First-principles data

1. initially bare rutile GeO2(110), after adsorbing 3.7 HF per nm², 1.07 nm² cell: rev-vdW-DF2//r2SCAN+rVV10 (remark: sensitive to the slab's thickness) ΔE_vac vs. the unmodified surface (referenced to the potential deep in the slab) -0.19 eV
2. GaN(0001) (0.75 ML NH2 and 0.25 ML NH3 filling the Ga top sites) + 1.9 HCl adsorbed per nm², simulation cell with a 1.05 nm² cross-section parallel to the surface: RPBE//r2SCAN+rVV10 (remark: a rebuilt layer, which a real surface needn't reach; the polar slab has an unscreened field) ΔE_vac vs. the unmodified surface (referenced to the potential deep in the slab) 0.77 eV
3. anatase TiO2(101), fluorinated (5.2 terminal + 5.2 bridging F nm⁻²), with 2.6 O nm⁻² each exchanged for 2 F, simulation cell with a 1.16 nm² cross-section parallel to the surface: r2SCAN+rVV10 (remark: a rebuilt layer, which a real surface needn't reach) ΔE_vac vs. the unmodified surface (referenced to the potential deep in the slab) -0.06 eV
4. Ge(110), with one H on each top Ge atom, after adsorbing 1.5 HCl per nm², 1.36 nm² cell: HSE06//r2SCAN+rVV10 (remark: a rebuilt layer, which a real surface needn't reach; r2SCAN+rVV10 missed its lab check on level shifts) ΔE_vac vs. the unmodified surface (referenced to the potential deep in the slab) 0.46 eV
5. reconstructed clean β-Ga2O3(010) surface after adsorption of 10.2 HCl molecules per nm², simulation cell with a 1.37 nm² cross-section parallel to the surface: rev-vdW-DF2//r2SCAN+rVV10 (remark: a rebuilt layer, which a real surface needn't reach) ΔE_vac vs. the unmodified surface (referenced to the potential deep in the slab) 0.22 eV
6. 4H-SiC(11-20) with 7.5 S per nm² adsorbed onto the initially bare surface, simulation cell with a 1.07 nm² cross-section parallel to the surface: RPBE//r2SCAN+rVV10 (remark: r2SCAN+rVV10 missed its lab check on level shifts) ΔE_vac vs. the unmodified surface (referenced to the potential deep in the slab) 0.25 eV
7. OH-covered am-Al2O3 in a rearranged geometry, with 1.8 × 10¹⁴ OH/cm² replaced by Br, simulation cell with a 1.11 nm² cross-section parallel to the surface: RPBE//r2SCAN+rVV10 (remark: a rebuilt layer, which a real surface needn't reach; one patch of a glass that a learned potential made) ΔE_vac vs. the unmodified surface (referenced to the potential deep in the slab) 1.41 eV
8. rearranged OH-bearing amorphous SiO2 surface at an adsorbed HF coverage of 5.5 nm⁻², simulation cell with a 1.45 nm² cross-section parallel to the surface: HSE06//r2SCAN+rVV10 (remark: a rebuilt layer, which a real surface needn't reach; one patch of a glass that a learned potential made) ΔE_vac vs. the unmodified surface (referenced to the potential deep in the slab) 0.66 eV
9. initially bare Si(100), with buckled dimers (p(2×2)), after adsorbing 6.8 S per nm², 1.18 nm² cell: rev-vdW-DF2//r2SCAN+rVV10 (remark: a rebuilt layer, which a real surface needn't reach; r2SCAN+rVV10 missed its lab check on level shifts) ΔE_vac vs. the unmodified surface (referenced to the potential deep in the slab) 0.61 eV
10. AlN(10-10) with one OH on each top Al and one H on each top N, after 1.1 OH per nm² are replaced by Br, simulation cell with a 0.93 nm² cross-section parallel to the surface: r2SCAN+rVV10 (remark: the starting surface has a lower form) ΔE_vac vs. the unmodified surface (referenced to the potential deep in the slab) 0.37 eV
11. a rearranged form of bare β-Si3N4(0001), after replacing 2 N by 3 O at 5.3 places per nm², 1.50 nm² cell: RPBE//r2SCAN+rVV10 (remark: a rebuilt layer, which a real surface needn't reach; the slab may be too thin) ΔE_vac vs. the unmodified surface (referenced to the potential deep in the slab) 0.28 eV